Computed values

At the r²SCAN level, a freestanding (100) thin film (t = 1.28 nm) of nickel monosilicide (space group No. 62) (20-atomic-layer slab, both surfaces Si-terminated, unrelaxed spacing of 0.87 Å to the subsurface Ni layer, ordered O adlayer (5.4 atoms/nm²) on the top surface, T = 300 K, transport along [010]) (remark: not checked against measurements) shows a width-normalized ballistic conductance at ΔE_F = -0.2 eV of 9.10 G₀/nm, a width-normalized ballistic conductance at ΔE_F = -0.1 eV of 8.85 G₀/nm, a width-normalized ballistic conductance at ΔE_F = +0.1 eV of 7.92 G₀/nm and a width-normalized ballistic conductance at ΔE_F = +0.2 eV of 8.49 G₀/nm.
According to RPBE on rescaled r2SCAN geometries, a freestanding (0001) thin film (t = 3.94 nm) of titanium (space group No. 194) (17-layer slab at 300 K, current in the [11-20] direction) (remark: not checked against measurements; functionals differ widely on its moments) has a width-normalized ballistic conductance of 31.0 G₀/nm, a G_ballistic/A of 0.604 ×10¹⁵ S/m², a (G_bal/A)/(G_bal/A)_bulk of 0.973, a σ/σ_bulk (same constant τ) of 0.884 and a percentage of ballistic conductance carried by majority-spin electrons of 51 %.
According to PBEsol on rescaled r2SCAN geometries, a free-standing 0.63 nm thick (110) film of PtAl2 (space group Fm-3m) (3 atomic layers, 300 K, current along [1-10]) (remark: not checked against measurements) has a width-normalized ballistic conductance of 5.89 G₀/nm, a G_ballistic/A of 0.729 ×10¹⁵ S/m², a (G_bal/A)/(G_bal/A)_bulk of 0.820 and a σ/σ_bulk (same constant τ) of 0.595.
At the r²SCAN level, a freestanding (001) thin film (t = 2.98 nm) of titanium disilicide (space group No. 70) (axes a, b, c in increasing length, film of 14 atomic layers with an ordered H adsorbate layer of 5.1 atoms per nm² on top, conduction along [1-10] at 300 K) (remark: not checked against measurements) shows a width-normalized ballistic conductance of 17.5 G₀/nm, a G_ballistic/A of 0.454 ×10¹⁵ S/m², a (G_bal/A)/(G_bal/A)_bulk of 0.731, a σ/σ_bulk (same constant τ) of 0.541 and a ballistic conductance ratio G/G_clean (same crystallographic direction) of 0.969.